DFT results

HSE06 predicts that Cd2S2TeZn [P3m1] (-0.75% [1-100] uniaxial strain) has a calculated band gap of 0.49 eV. PBEsol gives K2BaCd2Te4 [C2/m] (remark: doubtful) a hole mass (harmonic mean over directions) of 0.657 m_e. r²SCAN+D3(BJ) predicts that MgMn2O8 [P-3m1] has a mean electron mass of 3.18 m_e. PBEsol predicts that Nb15V [Cmmm] (strained +2.25% in shear between [001] and [100]) has a density of states within about 0.4 eV of the Fermi level of 1.397 states/eV per atom and a shear stress of 0.473 GPa. MACE-MPA-0+D3(BJ) (machine-learned potential) predicts that Sn3As4 [P-43m] (at 2 GPa) has a volume of 26.6 Å³/atom. PBEsol predicts that zinc indium selenide (ZnIn2Se4) [P-42m] (remark: doubtful) has a static permittivity of 11.9. r²SCAN predicts that CCr5Ge3 [P6_3/mcm] (-3.6% strain along the [0001] axis, no transverse cell relaxation) has a net moment of 0.68 μB/atom. SevenNet-0 (machine-learned potential) gives TaW7 [C2/m] a volume of 16.4 Å³/atom. EV93 gives Ga2N7Sc3Y2 [R3m] (under biaxial strain of -1.2% in the (0001) plane) a hole mass (harmonic mean over directions) of 0.633 m_e. PBEsol+SOC predicts that Cr2GaN [R3m] (spin polarisation off) has a density of states within about 0.4 eV of the Fermi level of 1.069 states/eV per atom and an energy relative to the ferromagnetic start of 2.79 meV per Cr atom. optB88-vdW gives Ru11Si5 [Pm-3m] a density of states within about 0.4 eV of the Fermi level of 0.918 states/eV per atom, a spin polarisation near the Fermi level of -8.88 % and a largest spin moment on one atom of 0.524 μB. r²SCAN predicts that Ni3Pd [I4/mmm] (spin polarisation off) has a density of states within about 0.4 eV of the Fermi level of 2.175 states/eV per atom. HSE06 predicts that Ba2Si3O8 [P21] has a calculated band gap of 6.28 eV. PBEsol predicts that FeIn5Ru4 [P4/mmm] (cell parameters taken from FeCo4In5) has a net moment of 0.19 μB/atom. PBEsol predicts that BaNiO8Te2 [R-3] has a largest spin moment on one atom of 1.468 μB and a median energy of the optical transitions of 3.772 eV. r²SCAN predicts that CCrN4Zr4 [I4mm] (remark: doubtful: it includes the strain energy of another functional's geometry) has an energy of formation of -1.56 eV/atom.